{"formula": "a-Hf-Y-Si-O (cation ratio Hf:Y:Si = 50:26:24)", "xc": "r2SCAN+rVV10", "remark": "a learned potential made the glass", "isochoric specific heat capacity from harmonic phonons at 100 K [J/g·K]": 0.145, "isochoric specific heat capacity from harmonic phonons at 150 K [J/g·K]": 0.216, "isochoric specific heat capacity from harmonic phonons at 200 K [J/g·K]": 0.273, "isochoric specific heat capacity from harmonic phonons at 250 K [J/g·K]": 0.316, "isochoric specific heat capacity from harmonic phonons at room temperature [J/g·K]": 0.349, "isochoric specific heat capacity from harmonic phonons at 400 K [J/g·K]": 0.392}
{"formula": "amorphous Ge25Si8Se53Te14", "xc": "r2SCAN+rVV10", "remark": "a learned potential made the glass", "isochoric specific heat capacity from harmonic phonons at 500 K [J/g·K]": 0.303, "isochoric specific heat capacity from harmonic phonons at 600 K [J/g·K]": 0.306}
{"formula": "amorphous iron-gallium-boron alloy (56 at.% Fe, 9 at.% Ga and 35 at.% B)", "xc": "r²SCAN", "remark": "a learned potential made the glass", "isochoric specific heat capacity from harmonic phonons at 100 K [J/g·K]": 0.228, "isochoric specific heat capacity from harmonic phonons at 150 K [J/g·K]": 0.333, "isochoric specific heat capacity from harmonic phonons at 200 K [J/g·K]": 0.404, "isochoric specific heat capacity from harmonic phonons at 250 K [J/g·K]": 0.454, "isochoric specific heat capacity from harmonic phonons at room temperature [J/g·K]": 0.488, "isochoric specific heat capacity from harmonic phonons at 400 K [J/g·K]": 0.530}
{"formula": "a-B6CN3 (mass density 2.279 g cm⁻³)", "xc": "r2SCAN+rVV10", "remark": "a learned potential made the glass", "isochoric specific heat capacity from harmonic phonons at 100 K [J/g·K]": 0.172, "isochoric specific heat capacity from harmonic phonons at 150 K [J/g·K]": 0.359, "isochoric specific heat capacity from harmonic phonons at 200 K [J/g·K]": 0.561, "isochoric specific heat capacity from harmonic phonons at 250 K [J/g·K]": 0.757, "isochoric specific heat capacity from harmonic phonons at room temperature [J/g·K]": 0.935, "isochoric specific heat capacity from harmonic phonons at 400 K [J/g·K]": 1.23}
{"formula": "a-Si-Zn-O (cation ratio Si:Zn = 70:30)", "xc": "r2SCAN+rVV10", "remark": "a learned potential made the glass", "isochoric specific heat capacity from harmonic phonons at 500 K [J/g·K]": 0.820, "isochoric specific heat capacity from harmonic phonons at 600 K [J/g·K]": 0.867}
{"formula": "amorphous germanium-arsenic-tellurium (36 at.% Ge, 18 at.% As and 46 at.% Te)", "xc": "r2SCAN+rVV10", "remark": "a learned potential made the glass", "isochoric specific heat capacity from harmonic phonons at 100 K [J/g·K]": 0.191, "isochoric specific heat capacity from harmonic phonons at 150 K [J/g·K]": 0.220, "isochoric specific heat capacity from harmonic phonons at 200 K [J/g·K]": 0.234, "isochoric specific heat capacity from harmonic phonons at 250 K [J/g·K]": 0.240, "isochoric specific heat capacity from harmonic phonons at room temperature [J/g·K]": 0.244, "isochoric specific heat capacity from harmonic phonons at 400 K [J/g·K]": 0.248}
{"formula": "a-La37.1Hf3.2O54.9N4.8", "xc": "r2SCAN+rVV10", "remark": "a learned potential made the glass", "isochoric specific heat capacity from harmonic phonons at 100 K [J/g·K]": 0.170, "isochoric specific heat capacity from harmonic phonons at 150 K [J/g·K]": 0.235, "isochoric specific heat capacity from harmonic phonons at 200 K [J/g·K]": 0.277, "isochoric specific heat capacity from harmonic phonons at 250 K [J/g·K]": 0.303, "isochoric specific heat capacity from harmonic phonons at room temperature [J/g·K]": 0.321, "isochoric specific heat capacity from harmonic phonons at 400 K [J/g·K]": 0.342}
{"formula": "a-B0.608N0.392:H (26 at.% H, mass density 2.031 g cm⁻³)", "xc": "r2SCAN+rVV10", "remark": "a learned potential made the glass", "isochoric specific heat capacity from harmonic phonons at 100 K [J/g·K]": 0.204, "isochoric specific heat capacity from harmonic phonons at 150 K [J/g·K]": 0.400, "isochoric specific heat capacity from harmonic phonons at 200 K [J/g·K]": 0.614, "isochoric specific heat capacity from harmonic phonons at 250 K [J/g·K]": 0.830, "isochoric specific heat capacity from harmonic phonons at room temperature [J/g·K]": 1.03, "isochoric specific heat capacity from harmonic phonons at 400 K [J/g·K]": 1.38}
{"formula": "amorphous Si/Sn-doped In2O3 (6 cation % Si and 6 cation % Sn)", "xc": "r2SCAN+rVV10", "remark": "a learned potential made the glass", "isochoric specific heat capacity from harmonic phonons at 500 K [J/g·K]": 0.428, "isochoric specific heat capacity from harmonic phonons at 600 K [J/g·K]": 0.441}
{"formula": "a-SiN1.083 (mass density 2.686 g cm⁻³)", "xc": "r2SCAN+rVV10", "remark": "a learned potential made the glass", "isochoric specific heat capacity from harmonic phonons at 100 K [J/g·K]": 0.174, "isochoric specific heat capacity from harmonic phonons at 150 K [J/g·K]": 0.333, "isochoric specific heat capacity from harmonic phonons at 200 K [J/g·K]": 0.481, "isochoric specific heat capacity from harmonic phonons at 250 K [J/g·K]": 0.607, "isochoric specific heat capacity from harmonic phonons at room temperature [J/g·K]": 0.711, "isochoric specific heat capacity from harmonic phonons at 400 K [J/g·K]": 0.861}
{"formula": "amorphous arsenic-antimony-selenium (33 at.% As, 26 at.% Sb and 41 at.% Se)", "xc": "r2SCAN+rVV10", "remark": "a learned potential made the glass", "isochoric specific heat capacity from harmonic phonons at 500 K [J/g·K]": 0.277, "isochoric specific heat capacity from harmonic phonons at 600 K [J/g·K]": 0.278}
{"formula": "amorphous cobalt-zirconium alloy (89 at.% Co and 11 at.% Zr)", "xc": "r²SCAN", "remark": "a learned potential made the glass; some cells are partly ordered", "isochoric specific heat capacity from harmonic phonons at 100 K [J/g·K]": 0.229, "isochoric specific heat capacity from harmonic phonons at 150 K [J/g·K]": 0.303, "isochoric specific heat capacity from harmonic phonons at 200 K [J/g·K]": 0.339, "isochoric specific heat capacity from harmonic phonons at 250 K [J/g·K]": 0.359, "isochoric specific heat capacity from harmonic phonons at room temperature [J/g·K]": 0.370, "isochoric specific heat capacity from harmonic phonons at 400 K [J/g·K]": 0.382}